Calculated properties

InGaZnO$_{4}$ with an amorphous structure, O atom (bonded to 2 In, 1 Ga and 1 Zn; 3.68 Å from the defect) at an O vacancy (charge +2; the missing O was bonded to 1 Ga and 3 Zn; nearest metals Zn at 2.1 Å, Zn at 2.1 Å, Ga at 2.1 Å, Zn at 2.3 Å and Ga at 3.1 Å); DFT-r2SCAN (remark: such values missed their lab check; a learned potential made the glass); ¹⁷O quadrupole coupling constant (C_Q): -3.19 MHz; quadrupolar asymmetry parameter η$_{Q}$: 0.32